Computed values

Calculations on the reaction N-H* + SiH3(NiPr2) → N-SiH3* + HNiPr2 (first ligand exchange) on AlN(10-10) with full NH2 coverage of the surface Al sites and full H coverage of the surface N sites (one per site) (surface supercell of 0.93 nm²) with RPBE//r2SCAN+rVV10 (remark: not checked against measurements) yield a pre-reaction adsorption energy, negative when bound of 0.39 eV, a reaction energy ΔE, separated reactants → separated products of -0.02 eV, a reaction energy ΔE, separated reactants → separated products, at the most favorable site found of -0.18 eV, an E(adsorbed products) − E(separated reactants), before desorption of 0.36 eV and an E_des of the gaseous product of -0.38 eV.
Calculations on interstitial H next to interstitial N in wurtzite GaN in P63mc (in its lowest form at each charge) with DD-r2SCAN (remark: not checked against measurements) yield a charge-state transition level (0/+1) referenced to the VBM of 1.97 eV, a pressure coefficient of ε(+1/0) − EV of -4 meV/GPa and a d[EC − ε(+1/0)]/dP of 41 meV/GPa.
Calculations on the point defect Pd_i in Pd2Si in P-62m, No. 189 with r2SCAN (remark: not checked against measurements; the crystal distorts easily, so it may depend on the cell) yield a saddle-point volume minus initial-state volume for a basal-plane jump of 1.2 Å3 and a modulus of the saddle-point imaginary phonon frequency for migration perpendicular to the c axis of 1.1 THz.
Calculations on the gas-phase reaction Hf(CH3O)3Cp + C6H5OH → Hf(OC6H5)(CH3O)2Cp + CH3OH (second reactant: a molecular model of a phenolic hydroxyl; surface modeled: an oxidised carbon mask, or a resist) with PBE0-D3(BJ)//ωB97X-D3(BJ) (remark: not checked against measurements; the saddle lies below the separated products) yield an enthalpy of activation at 298 K (singlet pathway, from separated reactants) of -22.6 kJ mol⁻¹.
With r2SCAN ΔSCF on r2SCAN+rVV10 geometries, we obtain for an O atom (bonded to H and C) of intact adsorbed CF3COOH on p(2×2) asymmetric-dimer reconstruction of clean Si(100) (θ = 0.85 nm⁻²) (remark: not checked against measurements; at best metastable, as a reacted form is lower) an O 1s binding energy shift relative to O bonded to H and C in gas-phase CF3COOH of -3.33 eV, an initial-state part of the O 1s shift (relative to O bonded to H and C in gaseous CF3COOH) of -1.16 eV and a final-state (screening) part of the O 1s shift (relative to O bonded to H and C in gaseous CF3COOH) of -2.17 eV.
Calculations on the gas-phase reaction SiMe(NMe2)3 + HF → SiMeF(NMe2)2 + HNMe2 with r2SCAN-D4//PBE0-D3(BJ) (remark: not checked against measurements; the barrier from the reactants' complex may be much higher) yield an enthalpy of activation at 298 K (one step, relative to separated reactants) of 9.5 kJ mol⁻¹.
With HSE06, we obtain for an O vacancy in a stack of monoclinic ZrO2(010) between TiN(001) electrodes (7.2 Å from the electrode's outer plane at interface 1, in the monoclinic ZrO2, at a site bonded to 3 Zr, 9.2×10¹³ per cm²) (remark: one site in one model) a formal charge state of the defect at the electrode's EF of 0.00 e, a number of electrons the electrode gains from the defect, from Bader analysis of 0.01 and a shortest distance between Zr atoms across the vacancy of 3.29 angstrom.
With LAK + a wind-force scattering model, we obtain for the hop of a host Al atom into an adjacent Al vacancy in Al in Fm-3m, No. 225 (jump distance 2.83 Å, fractional displacement (0, 0.5, 0.5)) (remark: the same calculation in r2SCAN missed its lab check) an electromigration wind-force coefficient K, Z*_wind × ρ, with j parallel to the jump vector (negative = force in the direction of electron flow) of -80 μΩ cm.